Crystal  Space group  System  Theory  Remark  Result
RbBi2Br7  P-1  (100) surface, t_film = 14.7 Å  LDA  doubtful: it includes the strain energy of another functional's geometry  surface formation energy 0.33 J/m^2
TaSiC2  P-4m2  Nb replacing Ta (NbTa), 1 in every 8 substituted  r2SCAN  -  mean density of states in a window of roughly ±0.4 eV centred on EF 0.259 states/eV per atom
Ti2SiGe  Pmmm  neutral Si-on-Ge antisite, 32-atom cell, from the pure elements  LDA  doubtful: it includes the strain energy of another functional's geometry  formation energy E_f -0.09 eV
La3Cu4Al4  I-42m  Ni replacing Cu (NiCu), 1 in every 12 substituted  r2SCAN  -  mean density of states in a window of roughly ±0.4 eV centred on EF 0.564 states/eV per atom
Yb3InC  Pm-3m  Mg replacing In (MgIn), 1 in every 8 substituted  rVV10  doubtful  mean density of states in a window of roughly ±0.4 eV centred on EF 1.218 states/eV per atom
Cu3AsTe4  Pmn2_1  -  PET-OMat-S (machine-learned potential)  -  modulus of rigidity (Hill average) 15.64 GPa; E_VRH 42.62 GPa; VRH Poisson's ratio 0.362; longitudinal sound velocity vl (polycrystalline) 3.495 km s⁻¹; S-wave velocity of the polycrystalline material 1.625 km s⁻¹; Debye temperature (elastic) 181.2 K
ScCuOS  P4/nmm  -  HSE06  doubtful: the cells may differ in a second way, such as a distortion that only some of them made, so their differences needn't come from the stated change  computed band gap Eg 2.79 eV
PtSSe  Pm  sheet, 2 layers  HSE06+D3  -  energy of cleavage 0.36 J/m^2
MgCd2S3  -  (10-10)-oriented film, film thickness ~10 Å, {211}-oriented with respect to the parent cubic axes, Mn in place of the outermost Cd  LDA  -  net magnetization 0.56 μB/atom
K3NaNb4O12  Im-3m  -  HSE06  -  computed band gap Eg 2.89 eV
PtAs  P6_3/mmc  (10-10) surface, t_film = 13.4 Å  r2SCAN  -  mean density of states in a window of roughly ±0.2 eV centred on EF 0.466 states/eV per atom
Hf2CuAs4  P-4m2  Ni replacing Cu (NiCu), 1 in every 4 substituted  r2SCAN  -  substitution energy -0.41 eV